First-principles data

Eu$_3$Al$_2$Ge$_4$ [C2/m, monoclinic] / r²SCAN / magnetization M 2.3 μB per atom
SiO2 [P21/c] / r²SCAN / E$_f$ -3.0 eV/atom; vs observed: SiO2 (tridymite): formation enthalpy -217.1 kcal/mol
HfCo2Si2 [I4/mmm] / r²SCAN / bulk elastic modulus 207 GPa
Ba$_2$CuTaO$_6$ [Fm$\bar{3}$m, cubic] / r2SCAN shifted to the HSE06 gap / long-wavelength index of refraction 2.79 / electronic dielectric constant 7.76 / refractive index at a wavelength of 589 nm 4.65 / lowest photon energy with direct absorption coefficient α$_{dir}$ ≥ 1 μm⁻¹ 2.09 eV / calculated absorption onset relative to the band gap 0.09 eV / lowest photon energy with direct absorption coefficient α$_{dir}$ ≥ 10 μm⁻¹ 2.14 eV